Computed values

Calculations on Al5P2As3 (space group R3m) with MACE-MPA-0+D3(BJ) (machine-learned potential) yield a VRH shear modulus G of 37.36 GPa, a Young's modulus (Voigt–Reuss–Hill average) of 98.86 GPa, a C11 of 151.5 GPa, a C12 of 67.66 GPa, a C13 of 58.43 GPa and a C33 of 166.8 GPa.

With optB88-vdW, we obtain for a (110)-oriented surface of MnFePdNi (space group P4mm) (3.8 Å thick film) a near-Fermi-level density of states (DOS, window half-width ≈ 0.2 eV) of 0.879 states/eV per atom, a spin polarization around the Fermi energy of -51.47 % and a max. atomic spin moment ms of 4.047 μB.